Simulation summary

## α-cristobalite SiO2(101) with 4.9 single silanols per nm², band of the Si-O stretch of OH bonded to Si (mixed with the bend of OH bonded to Si; motion of the slab's own bonds; the lower in wavenumber of 2 such; one mode per cell) at the reacting site before the step O-HfCl3* + Me2NNH2 → O-HfCl2(NHNMe2)* + HCl (earlier: HfCl4 binds at O-H and loses Cl as HCl), 1.6 nm² cell
rev-vdW-DF2 results
remark: not checked against measurements
per-cell infrared absorption intensity for light polarized normal to the surface: 0.9 km/mol

## the reaction CH2C(CH2)N* → CH2CN* + CH2* on Hf/N-terminated HfN(100)
rev-vdW-DF2 results
remark: this method missed its lab check
barrier height from the adsorbed reactant to the transition state: 1.44 eV

## polar Pca2₁ ZrO₂ with cation-site fractions of 6.25% Sr and 12.5% Nb, stress-free, one quasi-random Zr26Nb4Sr2O64 cell, single domain, axis 1 the long one and 3 along the polarization as counted from fluorite
DFT-LDA results
remark: not checked against measurements
elastic stiffness C44: 76 GPa
elastic stiffness C55: 75 GPa
elastic stiffness C66: 107 GPa

## CH₃CH₂I* → C₂H₅* + I* on Ru(0001) precovered with 5.9 CH₃/nm², 1.02 nm² cell
harmonic transition-state theory on r2SCAN+rVV10//rev-vdW-DF2 results
remark: the same calculation in rev-vdW-DF2 missed its lab check on clean surfaces' barriers
log10(k_f/s⁻¹) at 200 °C: 13.0
log10(k_f/s⁻¹) at 300 °C: 13.1
log10(k_f/s⁻¹) at 400 °C: 13.1
lg(k_rev/s⁻¹) at 300 °C, site-normalised, unit coverages: -1.7

## S_P-doped InAlP₂ (P-4m2) at 3.12% site fraction, 6.8×10²⁰ S/cm³, ordered alloy, periodic array of neutral dopants, at the undoped r2SCAN lattice, no spin-orbit coupling
HSE06 on r2SCAN geometries results
remark: not checked against measurements
Fermi level relative to the conduction band minimum in the rigid-band model of the undoped host with the same number of electrons: 0.297 eV
D(E_F) for rigid bands of the pure host at matched electron density: 4.6e+21 per eV per cm³

## diamond cubic Si in Fd-3m, Au on Si's site next to N on Si's site, net spin 1 μB at charge +1 and 2 μB at charge 0
HISS results
remark: the spin is unsure
ΔQ (+1/0): 1.77 amu^½ Å
maximum atomic displacement between charge states +1 and 0: 0.10 Å

## asymmetric-dimer Si₀.₅Ge₀.₅(100)-p(2×2) dosed from the pristine state to 6.5 adsorbed H per nm², removal of one surface atom as GeH4(g), 1.23 nm² cell
HSE06//r2SCAN+rVV10 results
remark: not checked against measurements; an upper bound; one random arrangement of the alloy
ΔE_rem (minimum over sites found, any ligands supplied by the surface): 5.23 eV

## F-saturated 4H-SiC(0001̄), where each top C atom holds one F, etch step F(g) → F (on its neighbour Si), with the surface's C-Si parted (the first reaction of F• near the C-Si back bond of (*Si)3CF), 0.98 nm² cell
r2SCAN+rVV10 results
remark: on the hexagonally stacked one of this polytype's two terraces
Bader charge of the reacting Si atom at the transition state: 2.85 e
Bader charge of the reacting F atom at the transition state: -0.14 e

## fluorinated monoclinic HfO2(001), with 7.6 bridging F per nm², then modified (added HF: 0.9 per nm²), recoil ejection of H from the surface, kick along the outward normal to the H atom, which has 1 H-O bond to the surface and lies 0.04 Å below the highest atom, 1.06 nm² cell at 0 K, one trajectory after a recoil of 5.681 eV
r2SCAN molecular dynamics results
largest force drawing H back toward the surface: 5.88 eV/Å
hydrogen height increase Δh at peak force: 0.35 Å
outgoing angle θ_out measured from the normal as the H gets clear of the surface: 18 deg
E_∥ of H as it clears the surface: 0.02 eV
slab kinetic energy at the moment of H escape: 0.03 eV
maximum slab-atom displacement d_max as the H clears the surface: 0.15 Å

## CuAu-I ordered InGaAs2 in P-4m2, Be on Ga's site next to a vacancy of As, an ordered alloy, in its lowest form at each charge
DD-r2SCAN results
remark: not checked against measurements
lowest principal value of the force dipole tensor at defect charge q = 0 (positive when it dilates the crystal): -17.4 eV
intermediate principal elastic dipole component, charge 0 (sign convention: positive = expansive): -7.3 eV
P_1 in the 0 charge state (elastic dipole principal values ordered P_1 ≥ P_2 ≥ P_3, positive for dilatation of the crystal): -1.8 eV

## ZnO (space group P6_3mc) doped with 5.9×10²⁰ cm⁻³ of La replacing 1.39% of the Zn atoms, periodic array of neutral dopants, at the undoped r2SCAN lattice, no spin-orbit coupling
r²SCAN results
remark: not checked against measurements
electron–dopant scattering potential (rms matrix element × cell volume) for states 0.40 Å⁻¹ apart and 0.54 eV from the band edge: 47 eV Å³

## polar o-phase (Pca21) Hf₀.₅Zr₀.₅O₂ (001) film with 4 layers of metal ions and vacuum on both sides, polar axis c, Hf and Zr in alternate planes, 1×2 cell, with 1 × (O²⁻ added on the positive face and O²⁻ taken off on the negative face) per 53 Å² cell
r2SCAN+rVV10 results
remark: not checked against measurements; it may have no barrier to the lower form; only metastable; the k-mesh can miss a band edge
electron affinity from the bulk CBM at the positive polar surface: 3.11 eV

## H-decorated O vacancy near the interface of amorphous HfO₂ on amorphous Al₂O₃, 0.9 Å into the amorphous Al2O3 from interface 1
r²SCAN results
remark: one site in one model; includes a wider rearrangement of the stack; not checked against measurements
energy to release H to an interstitial site 4.6 Å into amorphous Al₂O₃, Fermi level at the CBM of amorphous HfO₂: 0.37 eV

## Si_Ta substitutional defect at the (101̄1) twin boundary in WC-type TaN, one solute atom per 0.90 nm²
GGA-PBEsol results
remark: not checked against measurements
E_seg at the most stable segregation site, relative to a substitutional site in bulk TaN (negative if bound): -1.01 eV

## monoclinic gallium(III) oxide, Al_Ga-Fe_Ga complex, charge +1, spin 2, on the Ga site with 6 O at a mean 2.00 Å and the Ga site with 6 O at a mean 2.00 Å, about C1 symmetry, nucleus: Ga with 4 O at 1.82 to 1.90 Å, 3.29 Å from the atom with the most spin
PBEsol on HSE06 geometries results
remark: the ground state is unsure
nuclear quadrupole coupling constant (NQCC) of gallium-69: 20.3 MHz
net unpaired spin inside the atomic Voronoi polyhedron: 0.007 electrons

## bare Cu(111), O atom (in OH; bonded to H, and to 3 Cu of the surface) of the adsorbed product of the step H2O → OH* + H* (H2O dissociates at a bond to H), coverage 1.14 per nm²
PBEsol ΔSCF on r2SCAN+rVV10 geometries results
remark: not checked against measurements; the product may have lower forms
XPS chemical shift of O 1s vs. O bonded to 2 H in H₂O(g) (adsorbate-free surface work function added): -3.66 eV

## β-Si3N4(0001) with 6.0 NH2 and 6.0 NH per nm², reaction CoCp(CO)2 → Co(C5H5)(CO)* + CO (neutral ligand's displacement), 1.50 nm² cell
r2SCAN+rVV10 results
remark: its electronic state is in doubt
transition-state interatomic distance of the Co–N bond made in the reaction: 2.28 Å
TS bond length of the Co–C bond that is cleaved: 1.99 Å
lower bound on ν_imag at the transition state: 219 cm^-1

## Al(CH3)2Cl adsorbed on Al-terminated γ-TiAl(110) precovered with 3.7 CH3CH(CH3)O per nm², 1.37 nm² cell
r2SCAN+rVV10//rev-vdW-DF2 results
remark: the same calculation in rev-vdW-DF2 missed its lab check on clean surfaces; an adsorbed state may be short-lived; the search may have missed a lower arrangement of the layer; the slab's lower magnetic state isn't used
adsorbate binding energy (negative = attractive): -0.51 eV

## a-InZnO (In:Zn = 1:5), O atom (bonded to 2 In and 2 Zn at 1.99 to 2.17 Å), defect-free, quenched sample 4
r²SCAN results
remark: such values missed their lab check; a learned potential made the glass
electric quadrupole coupling constant C_Q of the O-17 nucleus: 2.90 MHz
quadrupolar asymmetry parameter η_Q: 0.27

## cadmium telluride in F4̄3m, no. 216, in shear on (110) along [1-10], other stresses relaxed
RPBE results
remark: the same calculation in r2SCAN missed its lab check; in r2SCAN an instability sets in before the peak
ideal shear strength τ_max (first peak of true stress vs. strain): 3.14 GPa

## the intermediate in the aqueous oxidation of the Si-Si bond of SiF-Si at a corner of a ten-atom cage cut from silicon and capped with H, as on a (111) face (a cluster model of silicon) by ClO⁻, 3 further explicit waters, etchant at 1 mol/L, multistep oxidation; at this point: adduct
B3LYP-D4/C-PCM results
d(Si–Si) for the bond to the leaving group: 2.385 Å
Si–O bond distance (new bond): 1.859 Å
bond angle between the newly attached and departing groups: 82 deg

## solid Ti(C12H21Si)2 (C12H21Si has SMILES Cc1c(C)c([Si](C)(C)C)[c-](C)c1C), molecular crystal, space group Cmce, 2 formula units per primitive cell
r2SCAN-D4//rev-vdW-DF2 results
remark: the same calculation in rev-vdW-DF2 missed its lab check on differences between like compounds
static sublimation energy without vibrational contributions: 104.6 kJ/mol
sublimation enthalpy at 298 K, estimated as the static lattice energy magnitude minus 2RT: 99.7 kJ/mol
dispersion component (D4) of the static energy of sublimation: 88.2 kJ/mol

## SiH2I2 adsorbed on Si-terminated CoSi2(111) precovered with 3.4 (EtCp) per nm², 1.49 nm² cell
RPBE//rev-vdW-DF2 results
remark: the same calculation in rev-vdW-DF2 missed its lab check on clean surfaces; the layer has a lower arrangement that the search missed
adsorbate binding energy (negative = attractive): 0.32 eV

## β-PbF₂ (111) surface, reaction Pb* + 2 F* + SiCl4(g) → Pb vacancy + PbFCl(g) + SiFCl3(g) at a top Pb atom (originally bonded to 7 F), 1.35 nm² cell
rev-vdW-DF2//r2SCAN+rVV10 results
remark: r2SCAN+rVV10 missed its lab check on which materials etch; may include a rearrangement of the surface; the vacancy's form may be peculiar to r2SCAN+rVV10
overall ΔE per removed atom: 2.47 eV

## amorphous InGaZnO₄ generated with a cooling rate of 3 K/ps, O atom (bonded to 2 Ga and 1 Zn; 2.97 Å from the defect) at an O vacancy with one H 3.4 Å away (charge -1; as H on metal; the missing O was bonded to 2 Ga and 2 Zn; the metals nearest to the vacant site are Zn at 1.3 Å, Zn at 1.6 Å, Ga at 2.3 Å, In at 2.8 Å and Ga at 3.2 Å)
LAK on r2SCAN geometries results
remark: such values missed their lab check; a learned potential made the glass; it may ionize in a larger cell; metals trap two of the electrons, and in HSE06 such forms are almost never as stable as charge +1
electric quadrupole coupling constant C_Q of the O-17 nucleus: 3.69 MHz

## Co(CO)₂ adsorbed on the mixed aluminum/cobalt-terminated (110) face of CoAl already covered with 6.6 Al(CH₃) species per square nanometer, 0.91 nm² cell
rev-vdW-DF2 results
remark: the layer rearranges into a higher form than its reference, and a lower one may exist; an adsorbed state may be short-lived
d(Co_ads–Al_surf), shortest: 2.33 Å
shortest Co-Co bond length at the adsorbate/surface interface: 2.45 Å
d(C_ads–Co_surf), shortest: 1.84 Å
max. Co-C bond length (adsorbate): 1.92 Å
max. C-O bond length (adsorbate): 1.20 Å

## zincblende zinc sulphide in F4̄3m, no. 216, Ag_Zn-Na_Zn complex, in its lowest form at each charge
DD-r2SCAN results
remark: the pair may not be bound; not checked against measurements
(1-/2-) double acceptor level above the valence band: 1.50 eV
shift per unit pressure of the (-1/-2) defect level measured from the valence band edge, E_T − E_V: 8 meV/GPa
pressure coefficient of the (-1/-2) transition level relative to the conduction band, as depth below the CBM: 54 meV/GPa

## a-InGaO (In:Ga = 2:1), In atom (bonded to 5 O; 3.56 Å from the defect) at interstitial H (charge -1; as H on metal; nearest metals In at 1.8 Å, In at 2.3 Å, Ga at 2.5 Å, In at 3.2 Å and Ga at 3.5 Å)
LAK on r2SCAN geometries results
remark: such values missed their lab check, which had only other elements; a learned potential made the glass; usually not the lowest form at this charge
¹¹⁵In C_Q: 362 MHz

## arsenic dangling bond with two Ga and one In back-bond neighbors near the interface between Al₂O₃ and In₀.₅Ga₀.₅As(110), 1.0 Å into the In0.5Ga0.5As from interface 1, the upper (110) face of In0.5Ga0.5As against Al2O3, total charge 0, reaction: As• + NH3 → As-NH2 + H
r2SCAN + transition-state theory with a kT/h prefactor results
remark: one path at one site in one model; the released atom ends up bonded, not free; an end point may not be fully relaxed; more than one step, with one saddle converged; not checked against measurements
log10 of the backward rate constant in s⁻¹, including ZPE correction, at 125 °C: 3.7
log10 of the backward rate constant in s⁻¹, including ZPE correction, at 400 °C: 7.7

## SiH₃CH₃* → SiH₂CH₃* + H* step on Ni/Si-terminated NiSi(111) carrying 0.6 preadsorbed 1,4-diisopropyl-1,4-diazabutadiene (iPr-dad) ligands per nm², 1.54 nm² cell, iPr-dad: 1,4-diisopropyl-1,4-diazabutadiene
optB88-vdW//rev-vdW-DF2 results
remark: not checked against measurements; an adsorbed state may be short-lived
reaction energy with each species adsorbed separately: -1.19 eV

## bare (11̄02) surface of α-Al₂O₃, ordered monolayer of the thiol C6H6S (R-SH → RS* + H*, R = phenyl, H* on a surface anion), 4.11 molecules per nm², 2 per cell
rev-vdW-DF2 results
average number of bonds between adsorbate and surface, N_b: 1 per molecule
avg. bond length, adsorbate S to substrate Al: 2.33 Å

## zincite (zinc(II) oxide), point defect Re_Zn, net spin 2 μB at charge +3 and 3 μB at charge +2
HISS + one-dimensional multiphonon theory with HSE06 coupling results
remark: the repulsion is overstated; such values missed their lab check badly, and real capture can be far faster
hole-capture cross section of the +2 charge state at 300 K, direct multiphonon process: 5.2e-23 cm²